Simulation summary

A (001)-oriented slab of Y3AlSe2 (approximately 13 Å thick, indexed in the ordered unit cell, with Lu on the outermost Y sites) was studied in r2SCAN, where its work function Φ equals 2.92 eV.
A neutral S vacancy (V_S) (site 3 of 4) in ordered Mg0.4Zn0.6S0.8Se0.2 (Cm, no. 8) (30-atom host supercell) was studied in HSE06, where its average outward movement of the atoms coordinating the defect site equals -0.206 angstrom and its maximum change in position of a host atom equals 0.579 angstrom.
The (10-10) surface of Y3RuIn3Ge2 (P-62m) (6.3 Å film) was studied in PBEsol, where its density of states within about 0.2 eV of the Fermi energy equals 0.614 states/eV per atom.
WMo3S2Te6 (Cm) was studied in r²SCANh, where its computed maximum gap around the Fermi energy equals 0.998 eV and its computed energy gap between occupied and unoccupied states equals 0.998 eV.
The (11-20) surface of CsAgTeCl6 (P312) (10.4 Å film) was studied in optPBE-vdW (remark: doubtful: it includes the strain energy of another functional's geometry), where its surface energy σ equals 0.26 J m⁻².
Within MACE-MPA-0 (machine-learned potential), a Mg2Sc6N(111) slab (Fm-3m, no. 225) (film 5.2 angstroms in thickness) is found to have a surface energy σ of 1.04 J m⁻².
The (110) surface of Cr4SnS8 (F-43m) (10.6 Å film) was studied in r2SCAN, where its density of states within about 0.2 eV of the Fermi energy equals 0.225 states/eV per atom, its spin polarisation near the Fermi level equals 99.89 % and its maximum spin magnetic moment on a single atom equals 2.900 μB.
A neutral Se vacancy (V_Se) (site 4 of 5) in Sn4PtSe10 (P-3m1, no. 164) (45-atom cell, chemical potentials of the pure elements) was studied in HSE06 (remark: doubtful: it includes the strain energy of another functional's geometry), where its defect formation energy equals 2.10 eV.
Within PBEsol+D3(BJ), Bi at the Sr position (Bi_Sr) (8-fold site) in Sr2GeO4 (P2_1/c, no. 14) (1 of 8 replaced) (remark: doubtful: differences from other cells or methods may come from unequal k-meshes, smearings or other settings) is found to have a maximum spin magnetic moment on a single atom of 0.523 μB.
C substituting for N (site 4 of 5) in ScAl4N5 (Cm) (1 in 15) was studied in HSE06, where its computed energy gap between occupied and unoccupied states equals 2.157 eV, its cell spin magnetic moment equals 1 μB and its maximum spin magnetic moment on a single atom equals 0.506 μB.
Within r2SCAN, a HfGe(010) slab (Cmcm, no. 63) (film 10.0 angstroms in thickness) is found to have a surface energy σ of 1.42 J m⁻².
P substituting for S in Ga4Se3S (C2/m) (1 in 4) was studied in PBEsol+D3 (remark: doubtful: the moment doesn't fit the electron count, so bands are partly filled on this k-mesh), where its computed maximum gap around the Fermi energy equals 0.616 eV and its computed energy gap between occupied and unoccupied states equals 0.000 eV.
Within r2SCAN, Pt at the Ta position (Pt_Ta) in baddeleyite-type TaNO (1 of 8 replaced) is found to have an a of 5.016 angstrom, a b-axis length of 5.020 angstrom, a c-axis lattice parameter of 5.196 angstrom, an average distance from the dopant site to its 7 nearest neighbors of 2.138 angstrom and a ΔV/V (per-atom volumes) of 0.852 %.
The (001) surface of Tl2ZnF4 (I4/mmm) (13.8 Å film) was studied in LDA, where its electron affinity χ equals 2.69 eV.
Within HSE06, S substituting for O (site 2 of 4) in LaVO4 (P21/c) (1 in 16) is found to have a ΔE_sub of 3.34 eV.
A neutral Sn antisite on the Ge site (Sn_Ge) (next to 3 Si and 1 Sn) in Sn2Si4C3Ge3 (P1, no. 1) (24-atom cell, chemical potentials of the pure elements) was studied in LDA (remark: doubtful: it includes the strain energy of another functional's geometry), where its defect formation energy equals 0.74 eV.